Simulation summary

baddeleyite (zirconia), nearest-neighbor Ca<sub>Zr</sub>–Sr<sub>Zr</sub> pair
functional: r2SCAN meta-GGA
metastable E(3-/4-) - E<sub>VBM</sub>: 1.13 eV